Simulation summary

When KMoBr6 (R-3m) is calculated with DFT (PBEsol), the largest spin moment on one atom is 0.880 μB. When K2BaMnV2O8 (P-3m1) is calculated with LAK, the largest spin moment on one atom is 4.508 μB. We ran HSE06 hybrid DFT on Mg₅Ni₃O₈ (R3̄m) (spins up-up-down) and found that its largest spin moment on one atom is 1.710 μB and its energy relative to the parallel start is 6.858 meV per Ni atom. When ZnCuMo2O8 (P-1) (at 16 GPa) is calculated with r2SCAN meta-GGA, the largest spin moment on one atom is 0.642 μB. We ran B3PW91 on GdSF (P4/nmm) and found that its largest spin moment on one atom is 6.850 μB. We ran TASK on Na2MnSnTe4 (P-4) and found that its largest spin moment on one atom is 4.434 μB. We ran DFT (PBEsol) on Fe₂P₂O₇ (C2/m) (-0.5% uniaxial strain along [010]) and found that its largest spin moment on one atom is 3.601 μB, its energy relative to the unstrained cell is 0.141 meV/atom and its uniaxial stress, positive in tension is -0.573 GPa. We ran HSE06 hybrid DFT on FeSbO₄ (I4₁md) (remark: doubtful: a missing or small moment may come from starting with too little spin, or none) and found that its largest spin moment on one atom is 2.859 μB.